{"formula": "Ba2SrZr2TiO9", "sg": "P-3m1, #164", "xc": "GW (G0W0@r²SCAN)", "calculated bandgap [eV]": 4.3}
{"formula": "BaCdZnBi2", "sg": "Cmc21, #36", "xc": "MACE-MPA-0 (machine-learned potential)", "remark": "without LO-TO splitting", "highest-frequency Γ mode without LO–TO splitting [cm^-1]": 123}
{"formula": "CuIn2AlO5", "sg": "P3m1", "xc": "BEEF-vdW", "DOS within ~0.2 eV of E_F [states/eV per atom]": 0.276}
{"formula": "Cu2ZnSiO2Se2", "sg": "Fmm2", "case": "at 8 GPa", "xc": "PET-OMAD-S (machine-learned potential)", "atomic volume [Å³/atom]": 14}